zinc-blende InAs [F-43m], Br on As's site, charge +2
functional: PBEsol (partly with r²SCAN force constants) + T-matrix
remark: not checked against measurements; the defect's scattering is probably a little low; a charged defect's resonance can depend on the cell's size; the host's gap nearly or wholly closes in this functional
frequency of the lowest phonon-scattering resonance, sharp or broad, determined from scattering phase shifts: 2.5 THz

GaF3(01-12) at its fivefold site, ligand transfer F* + SiCl3(CH3) → Cl* + SiFCl2(CH3), which hands Cl to a top Ga atom (originally bonded to 5 F), 2.01 nm² cell
functional: rev-vdW-DF2//r²SCAN+rVV10
remark: not checked against measurements
adsorption energy before reaction (negative if bound): -0.70 eV
reaction energy from the separated reactants to the adsorbed products, before desorption: -1.11 eV

bare (0001)-oriented ruthenium surface, C atom (in C14H18Ru; bonded to 3 C and Ru) of reacted Ru(EtCp)2 (rearranged), surface concentration Γ = 0.99 nm⁻²
functional: PBEsol ΔSCF on r²SCAN+rVV10 geometries
remark: not checked against measurements; other products may be lower; a charge-transfer final state, so the main line may lie higher
core-level C 1s binding-energy shift (relative to C bonded to 3 C and Ru in gaseous Ru(EtCp)2, after adding the adsorbate-free surface's work function): -0.17 eV

amorphous InGaZnO4, O atom (bonded to 4 Zn; 2.78 Å from the defect) at an O vacancy with one H 4.0 Å away (charge -1; as H on metal; the missing O was bonded to 1 In, 1 Ga and 1 Zn; the metals nearest to the vacant site are Ga at 1.4 Å, In at 1.7 Å, Zn at 2.2 Å, Zn at 3.3 Å and In at 3.5 Å)
functional: HSE06 on r²SCAN geometries
remark: such values missed their lab check; a learned potential made the glass; metals trap two of the electrons, and in HSE06 such forms are almost never as stable as charge +1
¹⁷O quadrupolar coupling constant C_Q: 2.69 MHz

germanium-doped zinc blende Zn0.67Mg0.33O, 4.17% of cation sites, with vacancy compensation on 4.17% of cation sites, cell and ions relaxed to zero stress, single Zn28Mg16Ge2O48 SQS cell
functional: r²SCAN+rVV10
remark: not checked against measurements
lattice constant a: 4.550 Å

amorphous In-Ga oxide (In:Ga = 1:2), O atom (bonded to 2 Ga; 3.56 Å from the defect) at an O vacancy (charge 0; the missing O was bonded to 2 In and 1 Ga; nearest metals Ga at 1.5 Å, In at 1.8 Å, In at 2.3 Å, Ga at 3.4 Å and Ga at 3.4 Å)
functional: r²SCAN
remark: such values missed their lab check; a learned potential made the glass; the sign means little, as η is near 1
¹⁷O quadrupolar coupling constant C_Q: -5.14 MHz
electric field gradient asymmetry parameter: 0.93

SnS-type monolayer of SnGeSe2 (Ge and Se above, Sn and Se below), geometry optimization started from a polar phase
functional: r²SCAN
remark: not checked against measurements
computed Eg: 1.45 eV

nickel monoaluminide (NiAl) [Pm-3m, No. 221], F randomly substituted for Ni, Ni-site fraction 12%, overall site fraction 6.1/100
functional: r²SCAN on PBEsol geometries
remark: many defects may have changed form on relaxing
DOS at EF: 0.35 states/(eV atom)

rutile germanium dioxide [P42/mnm, No. 136], O monovacancy (V_O), M_tot = 0 μ_B at q = +2, M_tot = 1 μ_B at q = +1
functional: HSE
remark: one charge is never the lowest (negative U); such values missed their lab check
relaxation energy in charge state +2, from the equilibrium geometry of charge state +1: 1.38 eV
dimensionless Huang–Rhys coupling constant S for the defect relaxing in charge state +2 from its charge +1 geometry: 30
energy of the effective phonon mode at charge +2, 1D configuration coordinate for the +2/+1 transition: 40 meV
energy of the effective phonon mode at charge +1, 1D configuration coordinate for the +2/+1 transition: 41 meV
FWHM at 0 K of the luminescence from hole capture by a centre of charge +1: 0.64 eV

free-standing wurtzite (P6_3mc) AlN(0001) slab with 7 cation layers, 2 × 2, OH⁻ and H⁺ adsorbed on the positive and negative faces respectively, 3 of each per cell, 1 La for Al per 33 Å² cell in the outermost cation layer on the negative side
functional: PBEsol on r²SCAN+rVV10 geometries
remark: the same calculation in r2SCAN+rVV10 missed its lab check; includes a lasting rearrangement of the host
relative energy of La at this site vs. the film center (negative if more stable here): -1.937 eV per La

chlorine-modified reconstructed m-HfO2(001), with O replaced by 2 Cl (5.7 per 100 Å²), recoil ejection of HfCl4 from the surface, one trajectory at a recoil energy of 3.703 eV, collective outward-normal kick to HfCl4 including bridging ligands, 1 Hf-O and 2 Cl-Hf surface bonds, Hf 1.98 Å below the highest atom, 1.06 nm² cell, 0 K
functional: r²SCAN molecular dynamics
remark: may be off, as the trajectory didn't conserve energy well
maximum magnitude of the restoring force acting on the outgoing HfCl4: 2.81 eV/Å
vertical displacement of HfCl4 at maximum force: 0.45 Å
θ of ejected HfCl4 (from the normal, on clearing the surface): 28 deg
E∥ of HfCl4 as it clears the surface: 0.13 eV
kinetic part of the HfCl4 rovibrational energy at escape: 0.08 eV
slab KE as the HfCl4 fragment clears the surface: 0.53 eV

single W impurity in hydrogenated a-SiC with 42% H, charge state 0, averaged over the lowest-energy site in each cell
functional: PBEsol on r²SCAN geometries
remark: not checked against measurements; the glass is a bond-switching model
solution energy relative to bulk W: 2.91 eV
formation energy with μ_W set to the energy of an isolated W atom: -6.24 eV

zinc- and tin-codoped wurtzite GaN, with 25% and 25% of cation sites occupied, respectively, zero stress, single Ga24Zn12Sn12N48 SQS, homogeneous polarization switching via the nonpolar h-BN-like phase
functional: r²SCAN+rVV10
remark: this method missed its lab check; real films switch at far lower fields
intrinsic Ec from the steepest slope of the path (forward): 29.4 MV/cm
intrinsic coercive field from the maximum slope of the switching path, backward: 29.1 MV/cm

monoclinic (P21/c) Hf0.5Zr0.5O2 with Eu on 12.5% of the cation sites and compensating vacancies on 3.12% of the O sites, stress-free, one quasi-random Hf14Zr14Eu4O62 cell
functional: LDA
remark: not checked against measurements
ε∞ (mean): 5.01

surface-bound HCOO on the (100) facet of iridium, supercell area of 1.19 nm²
functional: optB88-vdW//rev-vdW-DF2
remark: a forced packing, past saturation
mean formation energy per adsorbate at 10.9 per nm², referenced to H2O(g), CH4(g) and H2(g): 1.99 eV

platinum (Pt) [Fm-3m, No. 225], tensile axis ∥ [100], all other σij = 0
functional: r²SCAN
remark: a lower, probably false magnetic state was set aside
volume change at 1% tensile strain: 0.2 %
volume change at 2.5% tensile strain: 0.5 %
volume change at 5% tensile strain: 1.1 %

amorphous GaZnO_x (Ga/Zn = 1/2), O atom (neighbours Zn at 1.85 Å (which has 3 O), Ga at 1.87 Å (4 O), Ga at 1.91 Å (4 O); 1.99 Å from the defect) at an O vacancy (charge +2; the missing O was bonded to 1 Ga and 2 Zn; nearest metals Zn at 1.8 Å, Ga at 1.9 Å, Zn at 2.2 Å, Ga at 3.1 Å and Zn at 3.4 Å)
functional: r²SCAN ΔSCF
remark: not checked against measurements; a learned potential made the glass; includes a lasting rearrangement of the glass; without the cell's charged background, about 0.2 eV higher per unit of positive charge
O 1s core-level binding energy shift relative to the O average in the defect-free film: 0.60 eV

freestanding Hf0.5Zr0.5O2 membrane with (111) faces and 6 cation layers, derived from the polar oIII polymorph (Pca2_1), polar axis c, Hf and Zr in alternate planes, with 1 × (OH⁻ added on the positive face and H⁺ added on the negative face), doped with 1 Sr for Hf and 1 O vacancy per 45 Å² cell, dopants in the outermost cation layer at the polarization's positive face
functional: r²SCAN+rVV10
remark: not checked against measurements; includes a lasting rearrangement of the host
energy of solution of rock-salt SrO with formation of monoclinic HfO2: -1.768 eV per Sr

AlH3(N(CH3)3) adsorbed on Al/Cu-terminated η2-CuAl(001) (axes b < c < a)
functional: RPBE//rev-vdW-DF2
remark: the same calculation in rev-vdW-DF2 missed its lab check on binding energies
harmonic free energy of adsorption at 10 Pa and 200 °C: 0.11 eV
harmonic free energy of adsorption at 10 Pa and 300 °C: 0.39 eV
harmonic free energy of adsorption at 10 Pa and 400 °C: 0.67 eV

(2×1)-reconstructed silicon (100) surface with one fluorine atom bonded to each dimer atom, one impact of a neutral 5 eV F atom, polar angle 0°, aim 0.1 Å from highest Si, trajectory clearing F at 1.5 Å above the top by 0.59 Å and Si at the top by 0.10 Å, T_slab = 0 K
functional: r²SCAN
remark: not checked against measurements; one trajectory, not a mean
lasting energy change of the relaxed slab holding the F and whatever left it, at rest, relative to the untouched slab and the free projectile: -3.86 eV

bare, distorted (100) surface of cubic TaN, C atom (bonded to 2 H, C and Ga; one of 2 alike) of intact adsorbed GaEt3, surface concentration Γ = 0.65 nm⁻²
functional: r²SCAN+rVV10
remark: the thin slab distorts; the surface is metastable, as it has a lower form
C–H bond length: 1.09 Å
r(C-C): 1.53 Å
C–Ga bond length: 1.98 Å
Δz above the uppermost heavy atom of the adsorbate-free surface: 3.2 Å

diamond-cubic Ge [Fd-3m], P on Ge's site next to a vacancy of Ge, at the measured lattice, charge 0, spin 1/2, about Cs symmetry, nucleus: Ge with 4 Ge at 2.44 to 2.48 Å, 2.48 Å from the atom with the most spin, mean of 2 alike
functional: DD-PBE0 on HSE06 geometries
remark: probably depends on the cell's size; sensitive to the k-mesh; rough, as it's sensitive to the k-mesh; the isotropic part lacks core polarization
⁷³Ge isotropic HF parameter a: -6.76 MHz
b(⁷³Ge) (hyperfine tensor with A∥ = a + 2b): -2.11 MHz

reaction NiCl2* + H* → NiCl* + HCl* on Ni-terminated δ-Ni2Si(100) (axes b < a < c) precovered with 11.5 H per nm², supercell area of 1.05 nm²
functional: harmonic transition-state theory on RPBE//rev-vdW-DF2
remark: the layer rearranges into a higher form than its reference, and a lower one may exist; the path's real top is probably higher; only an estimate, as no saddle converged
log10 k_fwd (s⁻¹ per site, unit coverages) at 200 °C: 7.3
log10 k_fwd (s⁻¹ per site, unit coverages) at 300 °C: 8.3
log10 k_fwd (s⁻¹ per site, unit coverages) at 400 °C: 9.0

Pt(111)/w-AlN(0001)/Pt(111) capacitor in short circuit, 8 cation planes thick, fcc Pt strained to fit the film, abrupt single-domain model, with 1/3 N removed for each outermost cation at its top interface, at the top electrode
functional: TASK on r²SCAN+rVV10 geometries
remark: the same calculation in r2SCAN+rVV10 missed its lab check; an electrode reconstructed; includes any change in the interface's bonding
ΔφBn on switching P from pointing toward the electrode to pointing away from it: 1.76 eV

Pd in place of one Ta atom 2.2 Å below the Ta(110) surface
functional: r²SCAN+rVV10 on rescaled rev-vdW-DF2 geometries
remark: the same calculation in rev-vdW-DF2 missed its lab check on pure metals
substitutional energy of Pd at the Ta site (μ_Pd and μ_Ta from the pure solids): -0.22 eV
energy of segregation from the corresponding site 4.6 Å deep to this site (negative if favorable): 0.56 eV

halite-type AlN with iron replacing 8.33% of the host cations, cell and ions relaxed to zero stress, single Al44Fe4N48 SQS cell
functional: LDA
remark: not checked against measurements; an electronic state is unsure
lattice constant a: 4.003 Å

aqueous equilibrium [In(H3SiO4)(H2O)5]²⁺ + H3SiO4⁻ ⇌ [In(H3SiO4)2(H2O)5]⁺, ligand, in any protonation state: silicate
functional: ωB97M-V/C-PCM//B3LYP-D4 with no outer waters
remark: the same calculation in ωB97M-V/SMD missed its lab check
log K for binding at 25 °C: 21.6

amorphous In-Zn oxide (In:Zn = 1:5), Zn atom (bonded to 5 O at 1.97 to 2.33 Å), defect-free, quenched sample 3
functional: LAK on r²SCAN geometries
remark: such values missed their lab check; a learned potential made the glass
⁶⁷Zn quadrupolar coupling constant C_Q: 33.2 MHz

diamond (carbon), substitutional Cd (Cd_C), M_tot = 3 μ_B at q = +1, M_tot = 2 μ_B at q = 0
functional: HSE
remark: such values missed their lab check
relaxation energy in charge state +1, from the equilibrium geometry of charge state 0: 0.13 eV
dimensionless Huang–Rhys coupling constant S for the defect relaxing in charge state +1 from its charge 0 geometry: 2.2
energy of the effective phonon mode at charge +1, 1D configuration coordinate for the +1/0 transition: 58 meV
relaxation energy in charge state 0, from the equilibrium geometry of charge state +1: 0.13 eV
dimensionless Huang–Rhys coupling constant S for the defect relaxing in charge state 0 from its charge +1 geometry: 2.2
energy of the effective phonon mode at charge 0, 1D configuration coordinate for the +1/0 transition: 59 meV

zinc-blende SiGe [F-43m], Cr on Si's site, an ordered alloy, charge -1, spin 3/2, about C3v symmetry, nucleus: Si with 4 Ge at 2.37 to 2.40 Å, 4.07 Å from the atom with the most spin, mean of 3 alike
functional: HSE
remark: may be spin-contaminated; the isotropic part lacks core polarization
A_iso(²⁹Si): -12.3 MHz
axial spin-dipolar term b of the ²⁹Si A-tensor (A∥ = a_iso + 2b): -0.80 MHz

RuCl4 + H2O2 → Ru(OOH)Cl3 + HCl (gas-phase protonolysis)
functional: PW6B95-D3(BJ)//ωB97X-D3(BJ)
remark: the same calculation in ωB97M-V missed its lab check on activation energies; a ground state's spin is unsure; spin-contaminated; part of the path wasn't followed, so the barrier may be higher
H(TS) − H(separated reactants) at 298 K on the singlet (S = 0) surface: 21.2 kJ/mol

Sr/1H-MoSe2 free-standing monolayer with one Se2 double vacancy, both Se atoms of a column removed (one Sr atom)
functional: HSE06+rVV10 on r²SCAN+rVV10 geometries
remark: not checked against measurements; assumes that the spin changes freely
barrier to cross the sheet from its landing position: 2.87 eV